{"formula": "K₂CS₃·2H₂O", "sg": "P1, #1", "xc": "r2SCAN meta-GGA", "V/N [Å³ per atom]": 17.3}
{"formula": "germylsodium (NaGeH₃)", "sg": "P2₁3, #198", "xc": "r2SCAN meta-GGA", "V/N [Å³ per atom]": 16.8}
{"formula": "thallium antimony telluride (TlSbTe₂)", "sg": "P1̄, #2", "xc": "r2SCAN+rVV10", "shear modulus [GPa]": 10.9, "modulus of elasticity [GPa]": 28.1}
{"formula": "magnesium tetrahydroaluminate (MgAl₂H₈)", "sg": "P3̄m1, #164", "xc": "vdW-DF-cx", "net magnetization [μ_B/atom]": 0.00}
{"formula": "barium ruthenium phosphide (BaRuP)", "sg": "P4/nmm, #129", "xc": "r2SCAN meta-GGA", "shear modulus [GPa]": 20, "modulus of elasticity [GPa]": 51}
{"formula": "Ni₃Os₂Si₂O₁₂", "sg": "C2/m, #12", "xc": "DFT (PBE)", "shear modulus [GPa]": 94, "modulus of elasticity [GPa]": 250}
{"formula": "barium iron copper arsenide (BaFeCu₂As₂)", "sg": "Cmcm, #63", "case": "transition: Néel", "xc": "PBE force theorem", "Curie–Weiss temperature from the magnetic force theorem [K]": -886, "spin-wave bandwidth (magnetic force theorem) [meV]": 248, "spin-wave velocity (magnetic force theorem) [km/s]": 91.6}
{"formula": "Hf₂PS₂", "sg": "R3̄m, #166", "xc": "r2SCAN+rVV10", "crystal density [g/cm^3]": 7.36, "E_hull (compound itself excluded from the hull) [meV per atom]": 37, "cohesive energy [eV per atom]": 6.24, "total DOS at the Fermi energy [per eV per atom]": 0.27}
{"formula": "ThCr2Si2-type KNi₂Se₂", "sg": "I4/mmm, #139", "xc": "r2SCAN meta-GGA", "formation energy from the elements [eV per atom]": -0.63}
{"formula": "antimony(III) fluoride (SbF₃)", "sg": "P6₃, #173", "xc": "HSE06 hybrid DFT", "theoretical smallest direct gap [eV]": 6.36}
{"formula": "Li4VO2F3", "sg": "C2/m", "xc": "the learned potential PET-OMATPES (at r2SCAN+U's structures)", "energy above the mixture or the other candidate (machine-learning potential) [meV per atom]": 34, "P_MLIP (DFT cell) [GPa]": -1}
{"formula": "MgZr2Ni2", "sg": "P4/mbm", "xc": "r2SCAN meta-GGA", "formation energy from the elements [eV per atom]": -0.37}